Simulation summary

crystal; symmetry; case; theory; remark; result
Au₄Ag₃Al; P4/mmm, tetragonal; V_Au× defect (12-fold site), supercell of 32 atoms; r2SCAN+D4; -; density of states within about 0.4 eV of the Fermi level 0.273 states/eV per atom
Ta₃W₃Mo₂; P-1, triclinic; Mo_Ta× defect (next to 8 W), supercell of 32 atoms; HSE06; -; density of states within about 0.4 eV of the Fermi level 0.405 states/eV per atom
Co₃Ag₃Cu; R3m, rhombohedral; -; r2SCAN; -; computed band gap 0.00 eV
Ca₂AgInSe₄; I-42m, tetragonal; -; N12; -; mean electron mass 0.22 electron masses
B₅PAs₂Sb₂; Imm2, orthorhombic; (010) facet, slab thickness = 5.2 Å; PBEsol; -; surface energy 1.46 J/m²
YCoGa; P31m, trigonal; Hg_Ga defect, site fraction 1/9; r2SCAN+SOC; doubtful: the cells may differ in a second way, such as a distortion that only some of them made, so their differences needn't come from the stated change; density of states within about 0.4 eV of the Fermi level 0.815 states/eV per atom
RbNiInCl₆; P312, trigonal; (11-20) facet, slab thickness = 9.5 Å; r2SCAN+rVV10; doubtful: it includes the strain energy of another functional's geometry; surface energy 0.33 J/m²
BaSn₂Te₃; P-3m1, trigonal; (11-20) facet, slab thickness = 9.2 Å; optB88-vdW; -; electron affinity 3.02 eV
Y₈Al; I4/mmm, tetragonal; (100) facet, slab thickness = 10.4 Å; SCAN+rVV10; -; density of states within about 0.2 eV of the Fermi level 1.559 states/eV per atom
Au₈Sn; I4/mmm, tetragonal; (110) facet, slab thickness = 12.5 Å; PBEsol+D3(BJ)-ATM; -; work function 5.08 eV
Hg₃Zn₂SeTe₄; Imm2, orthorhombic; (010) facet, slab thickness = 4.4 Å; HISS; -; electron affinity 3.35 eV
V5Ru2; C2/m; (100) surface, 4.6 Å film; HISS; -; work function 3.96 eV
LaPt₂Al₃; P6/mmm, hexagonal; V_Pt× defect, supercell of 36 atoms; TM; -; density of states within about 0.4 eV of the Fermi level 0.516 states/eV per atom
MnCo; Pm-3m, cubic; -; LDA (VWN); -; "density of states within about 0.4 eV of the Fermi level 0.987 states/eV per atom; spin polarisation near the Fermi level 67.69 %; largest spin moment on one atom 2.672 μB"
AgRu; R-3m, rhombohedral; (11-20) facet, slab thickness = 9.5 Å; r2SCAN; -; work function 4.30 eV
SrMg₂Y; P4/mmm, tetragonal; (110) facet, slab thickness = 5.6 Å; PBEsol; -; density of states within about 0.2 eV of the Fermi level 1.162 states/eV per atom
Mg₂MnCl₆; C2/m, monoclinic; -; r2SCAN; doubtful; mean electron mass 1.99 electron masses
kesterite CZGS; -; Pd_Cu defect (site 1 of 2), site fraction 1/8; PBEsol; -; substitution energy 1.00 eV
Nb₂Mo₃N₅; P-6m2, hexagonal; C_N defect (site 3 of 3), site fraction 1/20; r2SCAN+SOC; -; density of states within about 0.4 eV of the Fermi level 0.418 states/eV per atom
Ga5NP3As; R3m; (11-20) surface, 5.6 Å film; HISS; -; ionization potential 6.00 eV
ZrPtNi₄; F-43m, cubic; -; PBEsol; -; volume 12.5 Å³ per atom
V₆AlSn; Pm-3, cubic; -; LDA; -; computed band gap 0.00 eV
SrHOI; P63mc; -; PBEsol; -; lowest optical phonon at the zone centre (negative if imaginary) 26.34 cm⁻¹
MgHg₄STeSe₃; Pm, monoclinic; -; PET-MAD-S 1.6 (machine-learned potential); -; bulk modulus 45 GPa